Computed values

MACE-MPA-0 (machine-learned potential) gives hexagonal In3ZrHf3 [P6_3/m, hexagonal] a second-order elastic constant C44 of 30.11 GPa, a ν_VRH of 0.336, a longitudinal wave velocity of the polycrystalline aggregate of 3.536 km s⁻¹, a S-wave velocity of the polycrystalline material of 1.759 km s⁻¹ and a Debye temperature ΘD from the average sound velocity of 209.1 K.